## ZnF2 surface with (110) orientation, ligand transfer F* + SiCl3(CH3) → Cl* + SiFCl2(CH3), which hands Cl to a top Zn atom (originally bonded to 5 F), 1.65 nm² cell
HSE06-D3(BJ)//r²SCAN+rVV10 results
remark: not checked against measurements
ΔE_ads before reaction (negative if bound): -0.94 eV
ΔE_rxn (separated reactants → separated products): -0.72 eV
final-state energy before desorption, relative to the separated reactants: -1.17 eV
product desorption energy: 0.46 eV

## a-InGaZnO (In:Ga:Zn = 10:1:1), O atom (bonded to 4 In; 3.47 Å from the defect) at interstitial H (charge +1; as a hydroxyl; nearest metals In at 2.7 Å, In at 2.7 Å, In at 2.7 Å, In at 3.2 Å and In at 3.2 Å)
HSE06 on r²SCAN geometries results
remark: such values missed their lab check; a learned potential made the glass; the structure isn't a minimum in HSE06
C_Q(¹⁷O): 2.16 MHz

## transition state for the gas-phase ligand-exchange reaction AlH(CH3)2 + SiCl(CH3)3 → AlH(CH3)Cl + Si(CH3)4, singlet path
ωB97X-D3(BJ) results
abs(ν_imag): 248 cm⁻¹
Al–Si bond length (additional bond between the reactants): 2.85 Å
bond order (Mayer) of the additional Al···Si bonding interaction between the reactants: 0.14
Hirshfeld fragment charge (first reactant): -0.11 e

## the reaction CH2* → CH* + H* on Co/Si-terminated CoSi2(110)
optB88-vdW//rev-vdW-DF2 results
remark: the same calculation in rev-vdW-DF2 missed its lab check; a much lower path may exist
forward activation barrier from the adsorbed reactant: 1.29 eV

## indium gallium oxide (amorphous, 1 In per 5 Ga), O atom (bonded to 3 Ga; 2.51 Å from the defect) at an O vacancy holding two H (charge 0; as two H on metals; the missing O was bonded to 1 In and 2 Ga; nearest metals Ga at 1.6 Å, Ga at 2.1 Å, In at 2.4 Å, Ga at 3.2 Å and Ga at 3.6 Å)
LAK on r²SCAN geometries results
remark: such values missed their lab check; a learned potential made the glass
C_Q(¹⁷O): 3.82 MHz

## reaction Mo(N(CH3)2)4* → Mo(N(CH3)2)3* + N(CH3)2* on Mo(110) precovered with 5.7 CH3 per nm², 1.75 nm² cell
harmonic transition-state theory on r²SCAN+rVV10//rev-vdW-DF2 results
remark: the same calculation in rev-vdW-DF2 missed its lab check on clean surfaces' barriers; any barrier to entering the layer is left out; may be too fast, as any rise to the separated fragments isn't counted
log10 of the reactive uptake coefficient at 300 °C, excluding site blocking by the layer: -7.7

## otherwise H-terminated diamond (110) surface, reaction H(g) + SiH3* → SiH2* + H2(g) (abstraction by a radical) at a surface C atom, a neighbouring C bears H, 1.07 nm² cell
RPBE//r²SCAN+rVV10 results
remark: not checked against measurements
adsorption energy of the reactant before it reacts (negative values mean binding): 0.06 eV
ΔE_rxn from the separated reactants to the separated products: -0.98 eV
product-complex energy relative to the separated reactants (products adsorbed, not yet desorbed): -0.96 eV
desorption energy of the gaseous product: -0.03 eV

## (0001) surface of titanium carrying 3.4 I per nm² on the terrace, etch step *TiI2 + *I → TiI3(g) (the Ti is an adatom, and takes I from the terrace), 1.19 nm² cell
rev-vdW-DF2//r²SCAN+rVV10 results
remark: not checked against measurements; its electronic state is in doubt; r2SCAN+rVV10's magnetism here may be an artefact
ΔE_rxn with the product adsorbed in its lowest-energy form found: -0.04 eV

## amorphous In-Zn oxide (In:Zn = 5:1), O atom (bonded to 3 In and 1 Zn at 2.05 to 2.23 Å) (the lower in coupling of 2 such), defect-free, quenched sample 7
r²SCAN with semicore states results
remark: such values missed their lab check; a learned potential made the glass
C_Q(¹⁷O): -2.15 MHz

## adsorbed SiHCl3 on the silicon-terminated (10-12) surface of NbSi2 already bearing 7.8 CH3 per square nanometer, 1.53 nm² cell
optB88-vdW//rev-vdW-DF2 results
remark: the same calculation in rev-vdW-DF2 missed its lab check on clean surfaces; the surface itself rearranges; may include a further rebuilding of the surface
energy of adsorption (negative = exothermic): -0.51 eV

## gallium zinc oxide (amorphous, 1 Ga per 1 Zn), Ga atom (bonded to 4 O; 3.13 Å from the defect) at an O vacancy holding two H (charge 0; as two H on metals; the missing O was bonded to 2 Ga and 1 Zn; nearest metals Ga at 1.7 Å, Ga at 2.0 Å, Zn at 2.4 Å, Zn at 3.0 Å and Zn at 3.3 Å)
r²SCAN results
remark: not checked against measurements; a learned potential made the glass; with the core hole its sign may differ
initial-state chemical shift of the Ga 1s binding energy from its mean in the defect-free film: 0.03 eV
initial-state Ga 1s core-level binding energy shift relative to the same atom in the defect-free structure: 0.31 eV

## hexagonal La2O3, substitutional Y on the La site, charge -1, spin 1/2, about Cs symmetry, nucleus: La with 7 O at 2.31 to 2.76 Å, 3.95 Å from the atom with the most spin, mean of 2 alike
HSE results
remark: hardly checked against measurements for such a metal; the defect's images may have set the spin's place; the orbital term is left out, and may be large; the isotropic part lacks core polarization
A_iso(¹³⁹La): 15.6 MHz
¹³⁹La dipolar hyperfine term A_dip (A∥ = A_iso + 2A_dip): 0.32 MHz

## AlTi in P4/mmm, #123, L10 structure, under a constant hydrostatic tension of 2 GPa, in tension along [001], other stresses relaxed, stress and strain counted from the hydrostatic state
r²SCAN results
remark: past the first instability in r2SCAN
true stress in tension at 5% strain: 6.38 GPa
true stress in tension at 7.5% strain: 9.33 GPa
true stress in tension at 10% strain: 12.0 GPa
true stress in tension at 12.5% strain: 14.5 GPa
true stress in tension at 15% strain: 17.1 GPa
true stress in tension at 17.5% strain: 19.7 GPa

## ScAl2 in Fd-3m, #227, unsupported 1.96-nm-thick nanosheet with (111) faces, made, 17 atomic layers, both faces Al-terminated and cut 1.64 Å above the next Sc layer, 300 K, current along [10-1], by projection on atomic spheres
r²SCAN results
layer-resolved ballistic conductance fraction (layer 13 from the top, Al plane): 2.5 %
layer-resolved ballistic conductance fraction (layer 14 from the top, Sc plane): 11.1 %
layer-resolved ballistic conductance fraction (layer 15 from the top, Al plane): 0.7 %
layer-resolved ballistic conductance fraction (layer 16 from the top, Sc plane): 10.4 %
layer-resolved ballistic conductance fraction (layer 17 from the top, Al plane): 3.7 %

## Si–O bond scission by H3PO4(aq) at SiF2-O in the SiF2O(SiH2O) ring model of strained SiO2, 3 further explicit waters, etchant at 1 mol/L, associative path
ωB97M-V/SMD//B3LYP-D4 results
remark: this method missed its lab check
ΔG(separated reactants → reactant complex) at 25 °C: 22.3 kJ mol⁻¹
G(first intermediate, adduct) − G(separated reactants) at 25 °C: -9.4 kJ mol⁻¹
relative Gibbs energy of TS2 (2 H transfers, 25 °C, separated reactants = 0): -3.4 kJ mol⁻¹
Gibbs free energy of the second intermediate (adduct) relative to the separated reactants at 25 °C: -25.2 kJ mol⁻¹
Gibbs energy at 25 °C of the third activated complex (formation of the Si–O bond and transfer of hydrogen) taking the separated reactants as zero: 17.1 kJ mol⁻¹
Gibbs energy ΔG at 25 °C of the third intermediate (an adduct) referenced to infinitely separated reactants: -17.0 kJ mol⁻¹

## HfO2 on In3GaZn2O8 (both amorphous), N on O's site with added H (charge +6; 1.2 Å into the amorphous In3GaZn2O8 from the interface; nearest its centre are H at 1.2 Å, N at 1.2 Å and O at 1.3 Å) in a stack
PBEsol on HSE06 geometries results
remark: atoms' shifts narrowly missed their lab check; one small model of the interface; includes a wider rearrangement of the stack; atoms move off their sites
change in initial-state O 1s binding energy caused by the defect at one atom 3.2 Å from its centre: 0.49 eV
change in initial-state In 3d binding energy caused by the defect at one atom 3.4 Å from its centre: 0.61 eV
change in initial-state O 1s binding energy caused by the defect at one atom 3.4 Å from its centre: 0.59 eV
change in initial-state O 1s binding energy caused by the defect at one atom 3.6 Å from its centre: 1.33 eV
change in initial-state O 1s binding energy caused by the defect at one atom 3.8 Å from its centre: 0.39 eV
change in initial-state In 3d binding energy caused by the defect at one atom 3.8 Å from its centre: 0.78 eV

## 3C-GaP, substitutional Ru on the Ga site, charge -1, spin 1, about C3v symmetry, nucleus: Ga with 4 P at 2.34 to 2.37 Å, 3.85 Å from the atom with the most spin, mean of 6 alike
HSE results
remark: the ground state is unsure; the isotropic part lacks core polarization
smallest-magnitude principal value of the ⁶⁹Ga hyperfine tensor: 62.8 MHz
middle principal value of A(⁶⁹Ga) by magnitude: 63.7 MHz
gallium-69 hyperfine parameter along the principal axis of strongest coupling: 71.1 MHz

## Zn and Ge co-doped wurtzite AlN (4.17% and 4.17% of cation sites, respectively), stress-free, one quasi-random Al44Zn2Ge2N48 cell, lowest unconstrained path found for polarization reversal in 48 formula units
DFT-LDA results
remark: not checked against measurements
activation barrier for ferroelectric switching: 94.9 meV per formula unit

## gas-phase oxidative addition NbHCp2 + CH3OH → NbH2(CH3O)Cp2
transition-state theory with Eckart tunneling on PBE0-D3(BJ)//ωB97X-D3(BJ) results
remark: the same calculation in ωB97M-V missed its lab check on rates; needs a change of spin, so may be far slower; may be far slower at low pressure
decadic logarithm of the infinite-pressure rate coefficient in cm³ s⁻¹ molecule⁻¹ for the singlet route at 100 °C: -18.2
decadic logarithm of the infinite-pressure rate coefficient in cm³ s⁻¹ molecule⁻¹ for the singlet route at 200 °C: -17.7
decadic logarithm of the infinite-pressure rate coefficient in cm³ s⁻¹ molecule⁻¹ for the singlet route at 300 °C: -17.2
decadic logarithm of the infinite-pressure rate coefficient in cm³ s⁻¹ molecule⁻¹ for the singlet route at 400 °C: -16.9

## SiO2 glass with six Si atoms per OH group (represented by Si36O75H6), reaction Si-O + H2S → Si-SH + H-O of one molecule with one Si-O bond, at one 1.61 Å bond picked for a low transition state, with the attacked Si bonded to 4 O, and the leaving O to 2 Si at an angle of 140° to the bond
r²SCAN+rVV10 results
remark: this method missed its lab check on reaction energies; the glass is a bond-switching model
Δ_rE relative to the infinitely separated molecule and glass, negative if exoergic: 0.63 eV

## adsorbate-free W(110), one impact of a neutral 25 eV Ne atom, incident along the normal, aimed at a point 0.1 Å from the highest W atom, on a line that passes 0.10 Å from W at the top and 1.48 Å from W 2.1 Å below the top, slab at 0 K, at the moment of the greatest force on the projectile
r²SCAN+rVV10 on r²SCAN geometries results
remark: not checked against measurements; one trajectory, not a mean
potential energy V (zero for the slab at rest with the projectile far away): 22.62 eV

## amorphous InGaZnO4 with 6.9 OH per nm², C atom (in C12H33N4Zr; bonded to 2 H, N and C; one of 4 alike) of reacted Zr(NEtMe)4 (turned into C12H33N4Zr (with H from the slab, on Ga and O)), coverage 0.43 per nm²
HSE06 ΔSCF on r²SCAN+rVV10 geometries results
remark: its lab check passed, but had no case like this; one small patch, and a learned potential made the glass; the surface is metastable, as it has a lower form; other products may be lower
C 1s BE (vs. E_vac of the adsorbate-free surface, one-point calibration to experiment): 290.32 eV

## zircon-type HfSiO4, substitutional Cu on the Hf site, net spin 1 μB at charge -2 and 0 μB at charge -3
HISS results
remark: such values missed their lab check
emission bandwidth at 0 K for electron capture by a center of charge -2: 0.56 eV
free-to-bound emission linewidth at 0 K (hole capture in charge state -3): 0.57 eV

## the gas-phase dissociative electron attachment e⁻ + AsMe2(NHtBu) → AsMe2 + NHtBu⁻
PBE0-D3(BJ)//ωB97X-D3(BJ) results
remark: not checked against measurements
thermodynamic threshold (T = 0 K): 2.00 eV